DFT results

* hydroxylated monoclinic HfO₂(1̄11) surface (2.3 terminal OH/nm², 2.3 bridging OH/nm²), Hf atom (in C9H17HfN2; bonded to 2 N and 5 C, and to 2 O of the surface) of the adsorbed product of the step O-H* + HfCp(NMe2)3 → O-Hf(C5H5)(NMe2)2* + HNMe2, adsorption density 0.76 nm⁻²: PBEsol ΔSCF on r2SCAN+rVV10 geometries (remark: not checked against measurements; the product may have lower forms; less sure for a transition metal in a compound) Hf 4f7/2 core-electron binding energy shift (ΔCEBE) from Hf attached to 3 N and 5 C in gaseous (C5H5)Hf[N(CH3)2]3 0.58 eV